DFT results

[r2SCAN-D4//ωB97X-D3(BJ)] gaseous NCl2⁻, triplet, in loosely held pieces, anion of: nitrogen dichloride: electronic energy of the singlet state with respect to the triplet state = 0.45 eV
[DD-PBE0 on HSE06 geometries] c-Si, substitutional manganese atom, charge 0, spin 3/2, about C3v symmetry, nucleus: Si with 3 Si at 2.33 to 2.36 Å and 1 Mn at 2.48 Å, 2.48 Å from the atom with the most spin, mean of 3 alike (remark: may be spin-contaminated; the isotropic part lacks core polarization): ²⁹Si a_iso = 36.8 MHz, anisotropic part b of the silicon-29 hyperfine interaction (where A∥ = a + 2b) = 6.99 MHz
[DFT (r2SCAN)] indium gallium zinc oxide (InGaZnO4) (P2/m, monoclinic), platinum atom occupying a gallium lattice site, host with row-type Ga–Zn order, defect in charge state q = +1: Bader charge on a single Ga atom at 3.5 Å from the defect centre = 1.93 e, Bader charge on a single O atom at 3.6 Å from the defect centre = -1.30 e
[r2SCAN ΔSCF on r2SCAN+rVV10 geometries] α-cristobalite SiO2(101) surface with 4.9 single silanol groups per nm², C atom (in C2H6GaO; bonded to 2 H, C and Ga) of the adsorbed product of the step O-GaEt2* + H2O → O-GaEt(OH)* + C2H6 (earlier: GaEt3 binds at O-H and loses Et as C2H6), adsorbed at a surface density of 0.61 × 10¹⁴ per cm² (remark: its lab check passed, but had no case like this; the product may have lower forms): binding energy Eb of the carbon 1s level with respect to the vacuum level of the surface without adsorbates (calibrated to one measured line) = 289.98 eV
[BEEF-vdW on rev-vdW-DF2 geometries] adsorbate-free monoclinic ZrO2(-111) surface, ordered monolayer of the phosphonic acid C11H25O3P (R-PO(OH)2 → RPO3H* + H*, R = undecyl, H* on a surface anion), surface density 4.51 molecules per nm², 2 in each cell (remark: not checked against measurements; a proton has passed between the heads, so the equation gives their average form): energy change per molecule on reaction of the gas with the uncoated surface (negative if energy is released) = -2.43 eV
[RPBE//rev-vdW-DF2] scission of surface-bound CCHCHCC(C)O into surface-bound CHCHCC(C)O and a carbon adatom on Ir(211) (remark: not checked against measurements): ΔE of reaction with adsorbates at infinite separation = 0.10 eV
[PBE0-D3(BJ)//ωB97X-D3(BJ)] ion-pair process e⁻ + Mo(CO)2(NO) → [Mo(CO)(NO)]⁻ + [CO]⁺ + e⁻ (gas phase) (remark: not checked against measurements): thermochemical threshold Eth(0 K) = 14.58 eV
[RPBE ΔSCF on r2SCAN+rVV10 geometries] pristine Ru(0001), C atom (in C12H10Mo; bonded to 2 C and Mo, and to 2 Ru of the surface; one of 2 alike) of reacted Mo(C6H6)2 (split into C12H10Mo (on Ru) and 2 × H (on Ru)), adsorbed at a surface density of 0.99 × 10¹⁴ per cm² (remark: its lab check passed, but had no case like this; other products may be lower): C 1s core-level binding energy (CLBE, Fermi-level reference, aligned to one measured peak) = 284.12 eV